V4CrCo3 [P4/mmm] by PBEsol+DMFT => long-time d-shell moment in the paramagnet (maximum over sites) 0.800 μB, highest instantaneous on-site magnetic moment of the d electrons 1.959 μB, mass enhancement m*/m 1.915
orthorhombic TiSe [Pnma, orthorhombic] by PBEsol+DMFT => long-time d-shell moment in the paramagnet (maximum over sites) 0.245 μB, highest instantaneous on-site magnetic moment of the d electrons 1.636 μB, mass enhancement m*/m 1.348
Zr2CrIr2CuGa2 [P-4m2] by PBEsol+DMFT => long-time d-shell moment in the paramagnet (maximum over sites) 2.180 μB, highest instantaneous on-site magnetic moment of the d electrons 2.788 μB
triclinic CuTaVO6 [P1, triclinic] by PBEsol+DMFT (remark: not the ground state) => long-time d-shell moment in the paramagnet (maximum over sites) 0.855 μB, highest instantaneous on-site magnetic moment of the d electrons 1.443 μB